First-principles data

According to GGA-PBEsol, a sodium substitutional on calcium in CaYCuSTe<sub>2</sub> [#63] (1-in-6 replacement) has a substitutional energy of 1.95 eV.
According to r²SCAN, a bismuth substitutional on cadmium in Yb<sub>2</sub>CdS<sub>4</sub> [#141] (1-in-4 replacement) (remark: doubtful) has a substitutional energy of 0.27 eV.
According to r²SCAN, a cobalt substitutional on palladium in LaPdAl<sub>11</sub> [#12] (1-in-4 replacement) has a substitutional energy of 0.76 eV.
At the GGA-PBEsol level, a niobium substitutional on titanium in L12 TiIr<sub>3</sub> [#221] (1-in-8 replacement) shows a substitutional energy of 0.33 eV.
At the r2SCAN+SOC level, a phosphorus substitutional on selenium (site 1 of 5) in Ta<sub>2</sub>W<sub>3</sub>S<sub>5</sub>Se<sub>5</sub> [#8] (1-in-15 replacement) (remark: doubtful: it includes the strain energy of another functional's geometry) shows a substitutional energy of 1.32 eV.
At the BEEF-vdW level, a cadmium substitutional on zinc in MgAgZn [#187] (1-in-12 replacement) (remark: doubtful: it includes the strain energy of another functional's geometry) shows a substitutional energy of 0.17 eV.
According to r²SCAN, a ruthenium substitutional on bismuth (6-fold site) in BiO<sub>2</sub> [#2] (1-in-12 replacement) has a substitutional energy of -0.32 eV.
At the r2SCAN+D3(BJ) level, a tin substitutional on vanadium in 1T-VSe<sub>2</sub> [#164] (1-in-9 replacement) (remark: not the ground state; doubtful) shows a substitutional energy of 3.14 eV.
According to TM, a scandium substitutional on lead in NaAuPbTe<sub>2</sub> [#2] (1-in-6 replacement) (remark: doubtful: it includes the strain energy of another functional's geometry) has a substitutional energy of -1.32 eV.
According to r²SCAN, a zirconium substitutional on palladium in PdCoO<sub>2</sub> delafossite (1-in-7 replacement) has a substitutional energy of -3.66 eV.
At the GGA-PBEsol level, a lead substitutional on indium (6-fold site) in CsIn<sub>3</sub> [#22] (1-in-18 replacement) shows a substitutional energy of 0.34 eV.
At the MACE-MPA-0 (machine-learned potential) level, a germanium substitutional on silicon in Ba<sub>2</sub>SiS<sub>4</sub> [#40] (1-in-4 replacement) shows a substitutional energy of 0.97 eV.
According to GGA-PBEsol, a zinc substitutional on cobalt in D019 MoCo<sub>3</sub> [#194] (1-in-18 replacement) has a substitutional energy of 0.62 eV.
At the GGA-PBEsol level, B substituting for C in Yb2CN2O2 [P-3m1] (1 in 4) (remark: doubtful: the run may have ended in a false, metastable or unconverged electronic or spin state) shows a substitutional energy of 0.57 eV.
At the GGA-PBEsol level, a chlorine substitutional on nitrogen (site 3 of 3) in Ti<sub>4</sub>Nb<sub>2</sub>CN<sub>5</sub> [#12] (1-in-15 replacement) shows a substitutional energy of 3.65 eV.
According to WC, a strontium substitutional on lanthanum in orthorhombic La<sub>2</sub>CuO<sub>4</sub> (1-in-8 replacement) (remark: doubtful: it includes the strain energy of another functional's geometry) has a substitutional energy of 1.81 eV.
According to MACE-MPA-0 (machine-learned potential), Os substituting for Fe (next to 4 Fe and 4 Si) in Fe3Si [Fm-3m] (1 in 24) has a substitutional energy of 0.48 eV.
At the HSE level, an yttrium substitutional on tantalum in A15 Ta<sub>3</sub>Sn (1-in-24 replacement) shows a substitutional energy of 1.23 eV.
According to r2SCAN+D3(BJ), La substituting for Y (9-fold site) in Y2I3 [C2/m] (1 in 12) has a substitutional energy of -0.04 eV.
At the GGA-PBEsol level, a gallium substitutional on platinum in B20 PtAl (1-in-16 replacement) shows a substitutional energy of 2.33 eV.
At the LDA level, a tellurium substitutional on phosphorus in CuPS [#62] (1-in-8 replacement) (remark: doubtful: it includes the strain energy of another functional's geometry) shows a substitutional energy of 1.53 eV.
According to HSE, a zirconium substitutional on tantalum in ordered Ta<sub>0.5</sub>Nb<sub>0.5</sub>W<sub>2</sub> [#164] (1-in-6 replacement) has a substitutional energy of 0.97 eV.
At the rev-vdW-DF2 level, Zr substituting for Y in ThSi2-type YSi2 [I41/amd] (1 in 10) (remark: doubtful: it includes the strain energy of another functional's geometry) shows a substitutional energy of 0.87 eV.
According to HSE, a tungsten substitutional on niobium in ordered Ta<sub>0.5</sub>Nb<sub>0.5</sub>Mo<sub>3</sub> [#123] (1-in-4 replacement) (remark: doubtful: it includes the strain energy of another functional's geometry) has a substitutional energy of 0.29 eV.